DFT results

When BH2N(C(CH3)(NCH3))(CH3) on a (111)-oriented Ni surface is calculated with detailed balance with unit sticking on r2SCAN+rVV10//rev-vdW-DF2 (remark: the same calculation in rev-vdW-DF2 missed its lab check on binding energies; a lower, chelated state may have been missed), the desorption rate constant at 400 °C, log10(k/s⁻¹) is -1.5.

We ran detailed balance with unit sticking on r2SCAN+rVV10//rev-vdW-DF2 on H2O adsorbed on the Ir(100) surface (remark: the same calculation in rev-vdW-DF2 missed its lab check on binding energies) and found that its desorption rate constant at 200 °C, log10(k/s⁻¹) is 7.8, its desorption rate constant at 300 °C, log10(k/s⁻¹) is 9.0 and its desorption rate constant at 400 °C, log10(k/s⁻¹) is 9.7.

When RhCl3 adsorbed on the Rh(100) surface is calculated with detailed balance with unit sticking on optB88-vdW//rev-vdW-DF2 (remark: the same calculation in rev-vdW-DF2 missed its lab check on binding energies; a pose with a barely broken bond is lower; some starts fell apart, so it may be short-lived), the desorption rate constant at 200 °C, log10(k/s⁻¹) is -35.0, the desorption rate constant at 300 °C, log10(k/s⁻¹) is -25.7 and the desorption rate constant at 400 °C, log10(k/s⁻¹) is -19.2.

When I2 adsorbed on Al-terminated D023-ZrAl3(110) is calculated with detailed balance with unit sticking on r2SCAN+rVV10//rev-vdW-DF2 (remark: the same calculation in rev-vdW-DF2 missed its lab check on binding energies; some starts fell apart, so it may be short-lived), the desorption rate constant at 200 °C, log10(k/s⁻¹) is -0.9, the desorption rate constant at 300 °C, log10(k/s⁻¹) is 1.9 and the desorption rate constant at 400 °C, log10(k/s⁻¹) is 3.8.

When CH3CHNCH3 on the Co/Si-terminated (110) surface of CoSi2 is calculated with detailed balance with unit sticking on rev-vdW-DF2 (remark: this method missed its lab check on binding energies), the desorption rate constant at 200 °C, log10(k/s⁻¹) is 1.1, the desorption rate constant at 300 °C, log10(k/s⁻¹) is 4.0 and the desorption rate constant at 400 °C, log10(k/s⁻¹) is 6.0.

When CHCNH2 adsorbed on Al/Cu-terminated η2-CuAl(001) (axes b < c < a) is calculated with detailed balance with unit sticking on rev-vdW-DF2 (remark: this method missed its lab check on binding energies), the desorption rate constant at 200 °C, log10(k/s⁻¹) is -9.0, the desorption rate constant at 300 °C, log10(k/s⁻¹) is -4.3 and the desorption rate constant at 400 °C, log10(k/s⁻¹) is -1.0.

We ran detailed balance with unit sticking on optB88-vdW//rev-vdW-DF2 on SiCl3F adsorbed on silicon-terminated ZrSi2(021) (lattice axes c < a < b) (remark: the same calculation in rev-vdW-DF2 missed its lab check on binding energies) and found that its desorption rate constant at 200 °C, log10(k/s⁻¹) is 11.8, its desorption rate constant at 300 °C, log10(k/s⁻¹) is 12.4 and its desorption rate constant at 400 °C, log10(k/s⁻¹) is 12.9.

When SiH2F2 adsorbed on the Si-terminated HfSi(210) surface (b < c < a) is calculated with detailed balance with unit sticking on r2SCAN+rVV10//rev-vdW-DF2 (remark: the same calculation in rev-vdW-DF2 missed its lab check on binding energies; some starts fell apart, so it may be short-lived), the desorption rate constant at 200 °C, log10(k/s⁻¹) is 1.4, the desorption rate constant at 300 °C, log10(k/s⁻¹) is 4.1 and the desorption rate constant at 400 °C, log10(k/s⁻¹) is 6.0.